Calculated properties

1. Ag1 As1 Na2 (Cmcm): r2SCAN highest polar LO phonon frequency 255 cm⁻¹
2. MnVF4 (Cmmm): r²SCAN+U and HSE06 highest polar LO phonon frequency 532 cm⁻¹
3. Cr1 Mg1 O7 P2 (C2): r²SCAN+U and HSE06 highest polar LO phonon frequency 1259 cm⁻¹
4. melilite-type Ca2BeSi2O7: r2SCAN highest polar LO phonon frequency 1107 cm⁻¹